First-principles data

Sn2MnS4 in Imma by r2SCAN -> site moments (Mn) 4.11 μB
Y3ZrCu4 in P4/mmm by r2SCAN -> site moments (Zr) 0.17 μB
Zn2Mn in I4/mmm by r2SCAN -> site moments (Mn) 3.84 μB, site moments (Zn) -0.05 μB
TlCr2PaO8 in C2/m by r2SCAN -> site moments (Cr) 0.70 μB, site moments (Pa) 0.08 μB
Ir2NiO6 in P4_2/mnm by r2SCAN+U -> site moments (Ni) 1.60 μB
V4FeCoO12 in P1 by r2SCAN+U -> site moments (Co) 2.59 μB, site moments (Fe) 3.43 μB
RhCrAs2 in Pmn2_1 by r2SCAN -> site moments (Cr) 2.71 μB, site moments (Rh) -0.05 μB
IrKCl6 in F-43m by r2SCAN+rVV10 -> site moments (Ir) 0.91 μB, site moments (Cl) 0.11 μB